Computed values

Crystal & Space group & Functional & Absorption of a small sphere in water (400 to 700 nm) [μm²/μm³] & Absorption of a small sphere in water (700 to 1350 nm) [μm²/μm³] \\
\hline
Ru2MoGa & P4/mmm & DFT-r2SCAN & 8.3 & 3.7 \\
ScNiCuGa & F-43m & DFT-r2SCAN & 21 & 6.0 \\
Zr2PtIn & P4/mmm & DFT-r2SCAN & 16 & 6.5 \\
Y4CuTeSe2 & P2/m & r2SCAN+rVV10 & 24 & 11 \\
KRuRhAs2 & I-4m2 & DFT-r2SCAN & 15 & 3.5 \\
GdRu3B2 & P6/mmm & DFT-r2SCAN & 16 & 4.9 \\
Nb2CoZn3 & P63/mmc & DFT-r2SCAN & 14 & 4.5 \\
ScZr5Zn4 & P4/mmm & DFT-r2SCAN & 14 & 4.9 \\
Y2Pt2Sn & Cmmm & DFT-r2SCAN & 16 & 7.5 \\
Ag3Sn & Pmm2 & DFT-r2SCAN & 16 & 3.2 \\
SbTe2 & P-3m1 & r2SCAN+rVV10 & 6.9 & 9.1 \\
Rh4AuGa3 & P4/mmm & DFT-r2SCAN & 15 & 5.7 \\